Computed values

- 2H-zinc monoselenide, H_i defect: DFT-HSE06 transition level above valence band (+1/-1) 1.68 eV, transition level below conduction band (+1/-1) 0.77 eV
- C (space group Fd-3m), interstitial Zn: r2SCAN with HSE06 band edges transition level above valence band (+2/+1) 1.66 eV, transition level below conduction band (+2/+1) 3.64 eV, transition level above valence band (+1/0) 3.04 eV, transition level below conduction band (+1/0) 2.26 eV, transition level above valence band (0/-1) 3.66 eV, transition level below conduction band (0/-1) 1.65 eV